{"compound": "wurtzite gallium nitride", "system": "B_Ga–N_i center, charge -1, Cs symmetry, local vibrational mode: the 10th highest of 10, in a phonon gap", "method": "DFT-r2SCAN", "share of the mode's kinetic energy (on an N 1.65 Å from the defect's B)": 0.21, "share of the mode's kinetic energy (on an N 1.48 Å from the defect's N)": 0.19, "share of the mode's kinetic energy (on the defect's N)": 0.14, "share of the mode's kinetic energy (on a nearby Ga)": 0.10, "share of the mode's kinetic energy (on the defect's B)": 0.06}
{"compound": "zinc-blende InP", "space_group": "F-43m", "system": "Mg on In's site next to P on In's site, charge 0, C1 symmetry, local vibrational mode: the 3rd highest of 12 found about its light atoms", "method": "DFT-r2SCAN", "remark": "further local modes may be missing; less sure, as it changed much with one k-point; may lie within the host's longitudinal optical band", "share of the mode's kinetic energy (on the defect's P)": 0.28, "share of the mode's kinetic energy (on the defect's Mg)": 0.16, "share of the mode's kinetic energy (on a P 2.30 Å from the defect's P)": 0.10, "share of the mode's kinetic energy (on a P 2.51 Å from the defect's Mg, the higher in share of 2 such)": 0.07, "share of the mode's kinetic energy (on a P 2.25 Å from the defect's P)": 0.07, "share of the mode's kinetic energy (on a P 2.31 Å from the defect's P)": 0.07}